{"formula": "orthorhombic magnesium telluride (MgTe)", "sg": "Cmc2_1", "xc": "GGA-PBEsol", "electron effective mass m* [m₀]": 0.17}
{"formula": "t-zirconia", "xc": "DFT-LDA", "electron effective mass m* [m₀]": 0.72}
{"formula": "tetragonal MgCdTe2", "sg": "P-4m2", "xc": "GGA-PBEsol", "electron effective mass m* [m₀]": 0.12}
{"formula": "Cu2O", "sg": "Pn-3m", "case": "at 4 GPa", "xc": "DFT-LDA", "electron effective mass m* [m₀]": 0.86, "lab value": "Cu2O (cuprite, Pn-3m) at ambient pressure: electron mass 0.99 m_e (polaron mass, before polaron correction)"}
{"formula": "rhombohedral NaNCO", "sg": "R3m", "xc": "GGA-PBE", "electron effective mass m* [m₀]": 0.65}
{"formula": "rock-salt calcium selenide", "sg": "Fm-3m", "case": "P = 1.5 GPa", "xc": "optB88-vdW", "electron effective mass m* [m₀]": 0.39}
{"formula": "wurtzite zinc telluride", "sg": "P6_3mc", "case": "P = 4.5 GPa", "xc": "GGA-PBEsol", "remark": "doubtful: the result may have an error that comes from the set-up or the analysis", "electron effective mass m* [m₀]": 0.13, "lab value": "ZnTe (F-43m) at ambient pressure: electron mass 0.116 m_e (magneto-optical)"}
{"formula": "zinc-blende SiGe", "case": "-0.5% (001) biaxial strain", "xc": "GGA-PBE", "electron effective mass m* [m₀]": 0.27}
{"formula": "zinc-blende hafnium carbide", "xc": "DFT-LDA", "remark": "doubtful: the gap is so narrow that the bands may be inverted", "electron effective mass m* [m₀]": 0.62}
{"formula": "normal spinel magnesium aluminate", "xc": "LAK", "electron effective mass m* [m₀]": 0.39}
{"formula": "GeC", "sg": "R-3m", "case": "+3% uniaxial strain along [1-100]", "xc": "GFN1-xTB (tight binding)", "electron effective mass m* [m₀]": 0.13}
{"formula": "CaCP2", "sg": "R-3m", "xc": "AM05", "remark": "doubtful", "electron effective mass m* [m₀]": 0.25}
{"formula": "beta-cristobalite SiO2", "sg": "I-42d", "xc": "GGA-PBEsol", "electron effective mass m* [m₀]": 0.55, "lab value": "SiO2 (amorphous): electron mass 0.5 m_e (film, tunnelling effective mass, thermally grown thin oxide, Fowler-Nordheim tunnelling)"}
{"formula": "rhombohedral Mg2PI", "sg": "R-3m", "xc": "GGA-PBEsol", "electron effective mass m* [m₀]": 0.26}
{"formula": "rhombohedral GaAlN2", "sg": "R-3m", "case": "keeping the InAlN2 lattice", "xc": "revPBE", "electron effective mass m* [m₀]": 0.28}
{"formula": "rhombohedral NaO3Br", "sg": "R3m", "xc": "LAK", "electron effective mass m* [m₀]": 0.62}
{"formula": "tetragonal lead titanate", "case": "-1% (001) biaxial strain", "xc": "vdW-DF2", "remark": "doubtful", "electron effective mass m* [m₀]": 0.88}
{"formula": "rhombohedral magnesium cyanamide (MgCN2)", "sg": "R-3m", "case": "-1.2% (0001) biaxial strain", "xc": "r2SCAN meta-GGA", "electron effective mass m* [m₀]": 0.94}
{"formula": "calcite calcium carbonate", "xc": "GGA-PBEsol", "electron effective mass m* [m₀]": 1.75}
{"formula": "fluorite cadmium fluoride", "sg": "Fm-3m", "xc": "optB88-vdW", "electron effective mass m* [m₀]": 0.38, "lab value": "electron mass 0.4 m_e"}
{"formula": "rhombohedral InAlN2", "sg": "R3m", "case": "-3% (0001) biaxial strain", "xc": "revPBE+D3(BJ)", "electron effective mass m* [m₀]": 0.15}
{"formula": "rock-salt sodium bromide", "case": "P = 2 GPa", "xc": "GGA-PBEsol", "electron effective mass m* [m₀]": 0.30}
{"formula": "sphalerite (zinc sulfide)", "xc": "r2SCAN meta-GGA", "electron effective mass m* [m₀]": 0.20, "lab value": "electron mass 0.34 m_e (cubic)"}
{"formula": "rhombohedral magnesium metastannate (MgSnO3)", "sg": "R-3", "case": "keeping the MgTiO3 lattice", "xc": "GGA-PBEsol", "electron effective mass m* [m₀]": 0.33}
{"formula": "cubic cadmium telluride", "case": "under uniaxial strain of -3% in the [001] direction", "xc": "r2SCAN meta-GGA", "electron effective mass m* [m₀]": 0.09, "lab value": "unstrained CdTe (F-43m): electron mass 0.11 m_e (298 K)"}
{"formula": "trigonal magnesium germanium nitride (MgGeN2)", "sg": "P3m1", "case": "+1.5% (0001) biaxial strain", "xc": "r2SCAN meta-GGA", "electron effective mass m* [m₀]": 0.13}
{"formula": "AlB2N2P", "sg": "I-4m2", "case": "+2.4% biaxial strain in the (001) plane", "xc": "DFT-LDA", "electron effective mass m* [m₀]": 0.34}
{"formula": "rhombohedral zinc silicon nitride (ZnSiN2)", "sg": "R-3m", "case": "+1.6% (0001) biaxial strain, out-of-plane dimension fixed", "xc": "GGA-PBE", "electron effective mass m* [m₀]": 0.43}
{"formula": "tetragonal HfSnO4", "sg": "I4_1md", "xc": "r2SCAN+rVV10", "electron effective mass m* [m₀]": 0.34}
{"formula": "tetragonal CaZn2O3", "sg": "I4/mmm", "xc": "r2SCAN meta-GGA", "electron effective mass m* [m₀]": 0.23}
{"formula": "tetragonal AlInSb2", "sg": "P-4m2", "xc": "DFT-LDA", "electron effective mass m* [m₀]": 0.04}
{"formula": "cubic Nb4Fe4Sb3As", "sg": "P-43m", "xc": "GGA-PBEsol", "electron effective mass m* [m₀]": 0.28}